At the r2SCAN+rVV10 level, a free-standing (111) film of 5 cation layers cut from monoclinic (P21/c) ZrO2 (with 1 × (O replaced by 2 F) on each face per 49 Å² cell) (remark: not checked against measurements) shows a mean bond length of O bound to 3 cations (at the surface) of 2.17 Å, a mean Bader charge of O bound to 3 cations (at the surface) of -1.33 e, a mean bond length of O bound to 4 cations (at the surface) of 2.20 Å and a mean Bader charge of O bound to 4 cations (at the surface) of -1.36 e.
According to r2SCAN+rVV10, a free-standing Hf₀.₅Zr₀.₅O₂ slab (parent phase: tetragonal P42/nmc, orientation: (101), cation layers: 5) (orientation given in the axes of a 3.6 × 3.6 × 5.2 Å cell, Hf planes alternating with Zr planes, 4 H₂O per surface, in-plane cell area 45 Å²) (remark: not checked against measurements; it may have no barrier to the lower form; sensitive to the arrangement of H; only metastable) has a mean bond length of O bound to 3 cations (at the face with the higher vacuum level) of 2.08 Å, a mean Bader charge of O bound to 3 cations (at the face with the higher vacuum level) of -1.29 e, a mean bond length of O bound to 4 cations (at the face with the higher vacuum level) of 2.24 Å, a mean Bader charge of O bound to 4 cations (at the face with the higher vacuum level) of -1.33 e, a mean bond length of OH bound to 1 cation (at the face with the higher vacuum level) of 2.13 Å and a mean Bader charge of OH bound to 1 cation (at the face with the higher vacuum level) of -0.71 e.
According to r2SCAN+rVV10, a free-standing (011) film of 8 cation layers cut from polar orthorhombic (Pca21) HfO2 (polar axis c, with 2 × (F⁻ added on the positive face and O replaced by F on the negative face) per 37 Å² cell) (remark: not checked against measurements; it may have no barrier to the lower form; only metastable) has a mean bond length of O bound to 3 cations (at the polarization's negative face) of 2.12 Å and a mean Bader charge of O bound to 3 cations (at the polarization's negative face) of -1.29 e.